Task: estimate the r²SCAN result for C on Si's site near the interface of SiO2 on the polar faces of 4H-SiC (5.8 Å into the 4H-SiC from interface 1, the Si face, (0001), of 4H-SiC against SiO2) (remark: one site in one model; shallow levels aren't counted).
Answer: lowest-energy charge state throughout the 4H-SiC gap 0.00 e